First-principles data

According to PBEsol ΔSCF on r²SCAN+rVV10 geometries, an O atom (in HMgO; bonded to H and Mg; accepting an H bond from O) of the adsorbed product of the step O-Mg(C5H5)* + H2O → O-Mg(OH)* + CpH (earlier: MgCp2 binds at O-H and loses Cp as CpH) on α-cristobalite SiO2(101) with 4.9 single silanols per nm² (coverage 0.61 per nm²) (remark: not checked against measurements; the product may have lower forms) has a core-level O 1s binding-energy shift (relative to O bonded to 2 H in gaseous H2O) of -2.87 eV.
According to LAK ΔSCF on r²SCAN geometries, an O atom (neighbours Ga at 1.83 Å (which has 4 O), Ga at 1.93 Å (5 O), Ga at 2.08 Å (5 O)) in melt-quenched amorphous InGaZnO4 (quench rate 270 K/ps) (pristine structure from quench run 5) (remark: not checked against measurements; a learned potential made the glass) has a core-level O 1s binding-energy shift (relative to its element's mean in the defect-free film) of 0.30 eV.
According to HSE06 ΔSCF on r²SCAN geometries, an O atom (neighbours Zn at 1.88 Å (which has 3 O), Zn at 2.11 Å (4 O), In at 2.15 Å (6 O), In at 2.21 Å (6 O); 2.75 Å from the defect) at an O vacancy holding one H (charge +1; as H on metal; the missing O was bonded to 1 Ga and 2 Zn; nearest metals Zn at 1.9 Å, Ga at 1.9 Å, Zn at 2.3 Å, Zn at 3.5 Å and In at 3.6 Å) in amorphous indium gallium zinc oxide with an atomic ratio of In:Ga:Zn = 1:1:4 (remark: not checked against measurements; a learned potential made the glass; without the cell's charged background, about 0.2 eV higher per unit of positive charge) has a core-level O 1s binding-energy shift (relative to its element's mean in the defect-free film) of 0.45 eV.
According to PBEsol ΔSCF on HSE06 geometries, an O atom (bonded to 2 Si at 1.64 Å with an angle of 129°; 3.0 Å from the defect's centre; 1.5 Å into the amorphous SiO2 from the Si/SiO2 interface at the channel's upper face) at a Si dangling bond (backed by three Si, a centre of the Pb family) (charge 0; spin moment 1 μB; 0.9 Å into the Si from the Si/SiO2 interface at the channel's upper face) in a stack of Si(110)/SiO2/HfO2 stack (remark: atoms' shifts narrowly missed their lab check; one small model of the interface; the mean of any spin-split line) has a core-level O 1s binding-energy shift (relative to the mean line inside the amorphous SiO2 on the channel's upper face without the defect) of -0.47 eV.